Simulation summary

[PBEsol] RaSnF6 (space group R-3, rhombohedral), (11-20) slab, 7.6 Å thick film: valence band maximum below the vacuum level = 9.2 eV